Computed values

compound; case; functional; remark; result
reaction Rh(C2H4)2(acac)* → Rh(CH3C(O)CHC(CH2)O)(C2H4)2* + H* on Rh(211) precovered with 1.7 acac per nm²; 1.78 nm² cell, acac: acetylacetonate; harmonic transition-state theory on optB88-vdW//rev-vdW-DF2; "the same calculation in rev-vdW-DF2 missed its lab check on clean surfaces' barriers; may be too fast, as any rise to the separated fragments isn't counted"; "lg(k_fwd/s⁻¹) at 200 °C 5.8; lg(k_fwd/s⁻¹) at 300 °C 7.1; lg(k_fwd/s⁻¹) at 400 °C 8.0"
CH₃CH₂I* → C₂H₅* + I* on EtCp-precovered Ir(111) (1.9 EtCp/nm²); 1.61 nm² cell; harmonic transition-state theory on RPBE//rev-vdW-DF2; further bonds break past the saddle; "lg(k_fwd/s⁻¹) at 200 °C 7.8; lg(k_fwd/s⁻¹) at 300 °C 8.7; lg(k_fwd/s⁻¹) at 400 °C 9.3; log₁₀(k_−1/s⁻¹), reverse step, per site with θ = 1 for each reacting adsorbate, T = 300 °C 1.3"
the reaction Ru(CH3)Cp(CO)2* → Ru(cyclo[CCHCHCHCH])(CH3)(CO)2* + H* on Ru(0001) precovered with 1.9 (Cp) per nm²; 1.59 nm² cell; harmonic transition-state theory on r2SCAN+rVV10//rev-vdW-DF2; "the same calculation in rev-vdW-DF2 missed its lab check on clean surfaces' barriers; may be too fast, as any rise to the separated fragments isn't counted"; "lg(k_fwd/s⁻¹) at 200 °C 11.0; lg(k_fwd/s⁻¹) at 300 °C 11.3; lg(k_fwd/s⁻¹) at 400 °C 11.5; log10 of the reactive sticking coefficient at 300 °C, neglecting site blocking by the layer 0.0"
reaction cyclo[CCCHCHCH]* → CCHCHCHC* on Mo(110) precovered with 10.7 O per nm²; 1.12 nm² cell; harmonic transition-state theory on rev-vdW-DF2; "this method missed its lab check on clean surfaces' barriers; the layer has a lower arrangement that the search missed"; "lg(k_fwd/s⁻¹) at 200 °C 5.8; lg(k_fwd/s⁻¹) at 300 °C 7.1; lg(k_fwd/s⁻¹) at 400 °C 8.0"